First-principles data

bare Au(111), ordered monolayer of the alkyne C12H5F17 (R-C≡CH → RCC* + ½ H2, R = 1H,1H,2H,2H-perfluorodecyl), 3.43 molecules per nm², 1 per cell by rev-vdW-DF2 (remark: this kind of calculation missed its lab check; such tilts were far too large; without the herringbone reconstruction) => tail-group tilt (from surface normal) 37 degrees
uncoated rutile-phase TiO2(110), ordered monolayer of the alcohol C12H26O (R-OH → RO* + H*, R = dodecyl, H* on a surface anion), 2.61 molecules per square nanometre, with 1 in the computational cell by rev-vdW-DF2 (remark: this kind of calculation missed its lab check; sensitive to the slab's thickness; such tilts were far too large) => tail-group tilt (from surface normal) 63 degrees
unmodified NiAl (110) surface, ordered monolayer of the thiol C12H26S (R-SH → RS* + ½ H2, R = dodecyl), 4.33 molecules per square nanometre, with 1 in the computational cell by rev-vdW-DF2 (remark: this kind of calculation missed its lab check; such tilts were far too large) => tail-group tilt (from surface normal) 44 degrees
ZrO2(001) (monoclinic, clean surface), ordered monolayer of the phosphonic acid C8H19O3P (R-PO(OH)2 → RPO3H* + H*, R = octyl, H* on a surface anion), 3.73 molecules per square nanometre, with 1 in the computational cell by rev-vdW-DF2 (remark: this kind of calculation missed its lab check; such tilts were far too large) => tail-group tilt (from surface normal) 47 degrees
clean Ni(111), ordered monolayer of the phosphonic acid C11H25O4P (R-PO(OH)2 → RPO3H* + ½ H2, R = 11-hydroxyundecyl), 4.81 molecules per square nanometre, with 1 in the computational cell by rev-vdW-DF2 (remark: this kind of calculation missed its lab check; such tilts were far too large) => tail-group tilt (from surface normal) 21 degrees
bare tetragonal SrTiO3(001), TiO2-ended, ordered monolayer of the thiol C18H38S (R-SH → RS* + H*, R = octadecyl, H* on a surface anion), 3.3 molecules per square nanometre, with 1 in the computational cell by rev-vdW-DF2 (remark: this kind of calculation missed its lab check; such tilts were far too large) => tail-group tilt (from surface normal) 54 degrees
clean Cu(100), ordered monolayer of the carboxylic acid C12H22O2 (R-COOH → RCOO* + ½ H2, R = undec-10-enyl), 3.94 molecules per square nanometre, with 1 in the computational cell by rev-vdW-DF2 (remark: this kind of calculation missed its lab check; such tilts were far too large) => tail-group tilt (from surface normal) 49 degrees
clean Al(111), ordered monolayer of the alkyne C14H26 (R-C≡CH → RCC* + ½ H2, R = dodecyl), 3.63 molecules per square nanometre, with 1 in the computational cell by rev-vdW-DF2 (remark: this kind of calculation missed its lab check; such tilts were far too large) => tail-group tilt (from surface normal) 50 degrees
clean Ir(111), ordered monolayer of the sulfonic acid C18H38O3S (R-SO3H → RSO3* + ½ H2, R = octadecyl), 3.93 molecules per square nanometre, with 1 in the computational cell by rev-vdW-DF2 (remark: this kind of calculation missed its lab check; such tilts were far too large) => tail-group tilt (from surface normal) 46 degrees